First-principles data

AlPdBa2 (R3m) by r²SCAN+rVV10 (remark: the magnetic order is undecided) -> magnetic moment 0.2 μ_B/atom